## C4MoTi4W [Pm, No. 6]
RPA@r2SCAN results
ΔE_mix vs. R3m Ti2WC2 and R3m Ti2MoC2: -4.150 meV/atom